Computed values

| Crystal | Symmetry | System | Method | Remark | Result |
|---|---|---|---|---|---|
| Al4P3Sb | Amm2 | -3.6% uniaxial strain along [100] | r²SCAN | - | energy difference ΔE with respect to the unstrained lattice 11.86 meV atom⁻¹; uniaxial stress (tension positive) -4.751 GPa |
| rhombohedral CdTiN₂ | R3̄m | - | MACE-MPA-0 (machine-learned potential) | - | G_VRH 37.71 GPa; Young's modulus (Voigt–Reuss–Hill average) 106.1 GPa; elastic modulus C11 333.0 GPa; elastic modulus C12 134.1 GPa; elastic modulus C13 129.1 GPa; elastic modulus C33 273.2 GPa |
| monoclinic ZnCd₂Se₃ | Cc | - | GGA-PBEsol | doubtful | low-frequency dielectric constant 11.3 |
| tetragonal Zn₄As₂IBr | I4̄ | (100) in-plane biaxial strain of -1.6% | r²SCAN | - | energy difference ΔE with respect to the unstrained lattice 2.221 meV atom⁻¹; average in-plane normal stress (+ tensile, − compressive) -0.865 GPa |
| trigonal HgMg₃Se₃Te | P3m1 | +2.4% (112̄0) biaxial strain, out-of-plane dimension fixed | GGA-PBEsol | - | energy difference ΔE with respect to the unstrained lattice 9.351 meV atom⁻¹; average in-plane normal stress (+ tensile, − compressive) 2.117 GPa |
| trigonal In₂Al₄P₅As | P3m1 | - | PBEsol+D3(BJ) | - | direction-averaged hole mass m_h (harmonic mean) 0.307 m0 |
| rhombohedral Ti₂Se₃ | R3̄c | (0001) in-plane biaxial strain of +1% | LDA | - | average volume per atom 19.5 Å³ per atom |
| rhombohedral ScHBrI | R3m | - | HSE12 | - | computed electronic band gap 3.36 eV |